Cs2SiAs2 in Ibam, neutral Li interstitial, 30-atom cell / DFT-LDA / calculated max. energy gap near E$_F$: 0.719 eV / calculated HOMO-LUMO energy gap ΔE$_{HL}$: 0.000 eV
SnGeSeTe in No. 160, Sb$_{\mathrm{Te}}$, substituted fraction x = 1/7 / r2SCAN meta-GGA / calculated max. energy gap near E$_F$: 0.238 eV / calculated HOMO-LUMO energy gap ΔE$_{HL}$: 0.000 eV